Within rev-vdW-DF2, CH3C(O)CC(CH)O* + O* -> CH2C(O)CC(CH)O* + OH* on Mo (110) (remark: not checked against measurements) is found to have a reaction energy relative to isolated adsorbed species, without coadsorbate interactions of 1.13 eV.